Simulation summary

| Compound | Symmetry | Functional | Shear modulus (Hill average) [GPa] | Young's modulus (Hill average) [GPa] | Elastic constant C11 [GPa] | Elastic constant C12 [GPa] | Elastic constant C13 [GPa] | Elastic constant C33 [GPa] |
|---|---|---|---|---|---|---|---|---|
| YScSbAsO8 | I-4m2 | MACE-MPA-0 (machine-learned potential) | 55.70 | 147.5 | 227.3 | 68.56 | 100.4 | 283.6 |
| In4AlSb5 | R3m | PET-OMAD-S (machine-learned potential) | 21.60 | 55.35 | 72.73 | 25.08 | 24.73 | 85.65 |
| rhombohedral YIn₃GaN₅ | R3m | PET-OMAD-S (machine-learned potential) | 40.20 | 109.4 | 204.3 | 98.95 | 81.67 | 242.4 |
| tetragonal Ta₄Ru₃Al | P4/mmm | PET-OMAD-S (machine-learned potential) | 81.92 | 217.9 | 366.4 | 116.5 | 171.1 | 272.6 |